First-principles data

According to r2SCAN+rVV10, the band of the rock of CH3 bonded to N (mixed with the antisymmetric N-C stretch of CH3 bonded to N; the 3rd highest in wavenumber of 3 such; 2 modes per cell) at the reacting site before the step NMe2* → NMe* + CH3* (earlier: NMe2 is adsorbed alone) on bare Ru(0001) (1.0 nm² cell) has a contribution of the assigned motion to the band of 69 %.